DFT results

clean W(110) surface, HfCl4 adsorbed on a full inhibitor layer of imidazole (bound by imidazole → C3H3N2* + ½ H2; 6.1 per nm²), 10 Pa gas pressure, 1.48 nm² cell / transition-state theory on r²SCAN+rVV10 (remark: not checked against measurements; with estimated vibrations) / log10 of the equilibrium fractional coverage of the molecular (non-dissociated) precursor state at 250 °C, ignoring its reactions: -3.7
TiN(100) (clean surface), Mo(CO)6 adsorbed on a full inhibitor layer of butyltrihydroxysilane (bound by Si(nBu)(OH)3 → SiC4H11O3* + ½ H2; 5.6 per nm²), 10 Pa gas pressure, 1.78 nm² cell / transition-state theory on rev-vdW-DF2//r²SCAN+rVV10 (remark: not checked against measurements; with estimated vibrations) / log10 of the equilibrium fractional coverage of the molecular (non-dissociated) precursor state at 250 °C, ignoring its reactions: -10.9
amorphous HfO2 with 6.7 OH per nm², methoxo(methyl)bis(methylcyclopentadienyl)hafnium adsorbed on a full inhibitor layer of ethanol (bound by EtOH + OH* → C2H5O* + H2O; 5.9 per nm²), less one molecule per cell,, 1.19 nm² cell, gas at 10 Pa / transition-state theory on HSE06-D3(BJ)//r²SCAN+rVV10 (remark: not checked against measurements; one patch of a glass that a learned potential made; with estimated vibrations) / log10 of the equilibrium fractional coverage of the molecular (non-dissociated) precursor state at 250 °C, ignoring its reactions: -5.8
amorphous Si3N4 with 4.3 NH2 and 4.3 NH per nm², bis(cyclopentadienyl)dihydridomolybdenum adsorbed on a full inhibitor layer of acetic acid (bound by AcOH + NH2* → C2H3O2* + NH3; 4.3 per nm²), 1.16 nm² cell, gas at 10 Pa / transition-state theory on r²SCAN+rVV10 (remark: not checked against measurements; one patch of a glass that a learned potential made; the slab has a lower form; with estimated vibrations) / log10 of the equilibrium fractional coverage of the molecular (non-dissociated) precursor state at 250 °C, ignoring its reactions: -5.9
hexagonal La2O3(0001) surface with a hydroxyl density of 10.0 OH/nm², tetrakis(dimethylamido)hafnium adsorbed on a full inhibitor layer of butanethiol (bound by BuSH + OH* → C4H9S* + H2O; 5.8 per nm²), less one molecule per cell,, 10 Pa gas pressure, 1.20 nm² cell / transition-state theory on r²SCAN+rVV10 (remark: not checked against measurements; the slab has a lower form; the surface has many forms, and lower ones may exist; with estimated vibrations) / log10 of the equilibrium fractional coverage of the molecular (non-dissociated) precursor state at 250 °C, ignoring its reactions: -9.0
clean Ru(0001) surface, H2 adsorbed on a full inhibitor layer of pivalic acid (bound by tBuCOOH → C5H9O2* + ½ H2; 3.8 per nm²), 10 Pa gas pressure, 1.57 nm² cell / transition-state theory on rev-vdW-DF2//r²SCAN+rVV10 (remark: r2SCAN+rVV10 missed its lab check on layers' densities and losses; a bond of the adsorbed molecule is much longer than in the gas) / log10 of the equilibrium fractional coverage of the molecular (non-dissociated) precursor state at 250 °C, ignoring its reactions: -5.8
bare cubic-phase TaN(100) with a distortion, MoCl5 adsorbed on a full inhibitor layer of (dimethylamino)trimethylsilane (bound by SiMe3(NMe2) → SiC5H14N* + ½ H2; 1.9 per nm²), less one molecule per cell,, 10 Pa gas pressure, 1.54 nm² cell / transition-state theory on rev-vdW-DF2//r²SCAN+rVV10 (remark: not checked against measurements; its electronic state is in doubt; the ideal slab's distortion is peculiar to this cell; with estimated vibrations) / log10 of the equilibrium fractional coverage of the molecular (non-dissociated) precursor state at 400 °C, ignoring its reactions: 0.0
clean Rh(111) surface, MoO2Cl2 adsorbed on a full inhibitor layer of (dimethylamino)trimethylsilane (bound by SiMe3(NMe2) → SiC5H14N* + ½ H2; 2.0 per nm²), 10 Pa gas pressure, 0.99 nm² cell / transition-state theory on optB88-vdW//r²SCAN+rVV10 (remark: not checked against measurements; its electronic state is in doubt; r2SCAN+rVV10's magnetism here may be an artefact; with estimated vibrations) / log10 of the equilibrium fractional coverage of the molecular (non-dissociated) precursor state at 400 °C, ignoring its reactions: -1.0
Cu2O(100) with 5.6 bridging OH per nm² (a model of copper's native oxide), carrying the product of Ru(cymene)(chd) → C16H21Ru* + H* (by C-H scission, and then H2O leaves to the gas, taking the surface's OH with it), H2 adsorbed, 1.43 nm² cell, gas at 10 Pa / transition-state theory on rev-vdW-DF2//r²SCAN+rVV10 (remark: not checked against measurements; the precursor's own reaction is doubtful) / log10 of the equilibrium fractional coverage of the molecular (non-dissociated) precursor state at 250 °C, ignoring its reactions: -8.3
OH-terminated amorphous SiO2 (4.1 OH nm⁻²), dicarbonyl(cyclopentadienyl)(ethyl)ruthenium adsorbed on a full inhibitor layer of acetic acid (bound by AcOH + OH* → C2H3O2* + H2O; 3.4 per nm²), 10 Pa gas pressure, 1.45 nm² cell / transition-state theory on optB88-vdW//r²SCAN+rVV10 (remark: not checked against measurements; one patch of a glass that a learned potential made; the slab has a lower form; with estimated vibrations) / log10 of the equilibrium fractional coverage of the molecular (non-dissociated) precursor state at 250 °C, ignoring its reactions: -5.7
hydroxylated (-111) surface of monoclinic ZrO2, with 4.5 bridging OH groups per nm², tetrakis(dimethylamido)zirconium adsorbed on a full inhibitor layer of aniline (bound by aniline + OH* → C6H6N* + H2O; 2.3 per nm²), less one molecule per cell,, 10 Pa gas pressure, 1.33 nm² cell / transition-state theory on HSE06-D3(BJ)//r²SCAN+rVV10 (remark: not checked against measurements; with estimated vibrations) / log10 of the equilibrium fractional coverage of the molecular (non-dissociated) precursor state at 250 °C, ignoring its reactions: -0.2
OH-terminated amorphous Al2O3 (7.2 OH nm⁻²), MoCl5 adsorbed on a full inhibitor layer of 1,2-ethanedithiol (bound by ethanedithiol + OH* → C2H5S2* + H2O; 2.7 per nm²), 10 Pa gas pressure, 1.11 nm² cell / transition-state theory on optB88-vdW//r²SCAN+rVV10 (remark: not checked against measurements; one patch of a glass that a learned potential made; the reference layer relaxed to a lower form; the slab has a lower form; with estimated vibrations) / log10 of the equilibrium fractional coverage of the molecular (non-dissociated) precursor state at 400 °C, ignoring its reactions: -4.0